Computed values

We ran r2SCAN+rVV10 on RbK₂Tl₃Cl₆ in C2/m and found that its elastic constant C44 is 21.9 GPa, its elastic constant C55 is 6.6 GPa, its elastic constant C66 is 4.5 GPa, its elastic constant C15 is 7.8 GPa, its elastic constant C25 is -4.5 GPa and its elastic constant C35 is -3.9 GPa.